Simulation summary

crystal, system, theory, remark, avg. static dielectric constant κ, static dielectric constant perpendicular to the film, εs along a, static permittivity εb, static k value in the c direction
rutile phase of TiO₂, "(101) film commensurately strained to IrO₂, P21/c symmetry, axes in the ideal rutile setting, single-domain response at constant strain and 0 K", DFT (LDA), the same calculation in r2SCAN+rVV10 missed its lab check; functionals disagree over twofold along one direction; undoped rutile TiO2 comes out much too soft, 200, 262, 208, 133, 260